Calculated properties

Ga5Al3P8 (space group Cm), neutral Ga vacancy (site 1 of 5), 32-atom cell by LDA (remark: doubtful: the moment doesn't fit the electron count, so bands are partly filled on this k-mesh) => net spin moment of the cell 0.776 μB, largest spin moment on one atom 0.156 μB